{"formula": "Tl3Sr2PaSe6", "sg": "C2/m", "xc": "r2SCAN+rVV10", "hole mass 9° off the ab-plane normal [m0]": 0.37, "valence-band hole effective mass at an angle of 9° to a [m0]": 0.84, "b-axis hole effective mass [m0]": 0.88}
{"formula": "monoclinic Ca₄NPd", "sg": "C2/c, #15", "xc": "r2SCAN meta-GGA", "resistivity–mean free path product along the worst axis [×10⁻¹⁶ Ω m²]": 66.0}
{"formula": "tetragonal Ag₃AuGa₄La₂", "sg": "P-4m2, #115", "xc": "r2SCAN meta-GGA", "λ_dip (reflectance) [nm]": 420, "dip reflectance [%]": 39}
{"formula": "rhombohedral GaNiS₂", "sg": "R3m, #160", "xc": "r2SCAN meta-GGA", "λ_dip (reflectance) [nm]": 470, "dip reflectance [%]": 24}
{"formula": "orthorhombic Sb₂Si", "sg": "Pbam, #55", "xc": "r2SCAN+rVV10", "calculated minimum direct band gap [eV]": 0.70, "calculated band-gap energy (incl. SOC) [eV]": 0.58}
{"formula": "K4InCl5", "sg": "C2/m", "xc": "HSE06 hybrid DFT", "calculated band-gap energy [eV]": 4.47}
{"formula": "tetragonal BaO₂PPa", "sg": "P4mm, #99", "xc": "r2SCAN meta-GGA", "formation energy per atom [eV/atom]": -2.79}
{"formula": "MnTi2Te6", "sg": "C2/m", "xc": "r2SCAN+rVV10", "Mn 3d PDOS at EF (states/eV/Mn atom)": 0.24, "Ti 3d PDOS at EF (states/eV/Ti atom)": 0.58, "Te 5s PDOS at EF (states/eV/Te atom)": 0.006, "Te 5p PDOS at EF (states/eV/Te atom)": 0.26}